DFT results

crystal  symmetry  method  remark  highest Γ-point phonon frequency [cm⁻¹]
Sc5AlN6  #65  r²SCAN  without LO-TO splitting  649